Simulation summary

Crystal & Case & Method & Remark & Segregation energy from the same sort of site in bulk MoSi2 (negative if bound) at the most stable site [eV] \\
\hline
Ti-on-Mo substitutional defect at a C11b MoSi2 (112)/[1-10] symmetric tilt boundary & areal solute density 1.22 atoms/nm² & RPBE & not checked against measurements & -0.85 \\